Computed values

PBEsol ΔSCF on r2SCAN+rVV10 geometries run on hydroxylated monoclinic HfO2(-111), with 2.3 terminal OH and 2.3 bridging OH per nm², surface Hf atom (bonded to 7 O; 1.8 Å below the adsorbate-free surface's top heavy atom) beside reacted BuPO3H2 (split into C4H10O3P (on Hf) and H (on O)), coverage 0.76 per nm² (remark: its lab check passed, but had no case like this; its calibration, in a metal, may not carry over; other products may be lower; less sure for a transition metal in a compound) finished: Hf 4f7/2 XPS binding energy referred to the vacuum level of the surface before adsorption and calibrated to a single measured peak = 21.10 eV
HSE06 ΔSCF on r2SCAN+rVV10 geometries run on α-cristobalite SiO₂(101) with 4.9 Q³ silanols/nm², Hf atom (in C10H26HfN3; bonded to 3 N, and to 2 O of the surface) of the adsorbed product of the step O-Hf(NEt2)3* → O-Hf(NHEt)(NEt2)2* + CH2=CH2 (earlier: Hf(NEt2)4 binds at O-H and loses NEt2 as HNEt2), surface coverage 0.61 nm⁻² (remark: its lab check passed, but had no case like this; its calibration, in a metal, may not carry over; the product may have lower forms; less sure for a transition metal in a compound) finished: Hf 4f7/2 XPS binding energy referred to the vacuum level of the surface before adsorption and calibrated to a single measured peak = 20.93 eV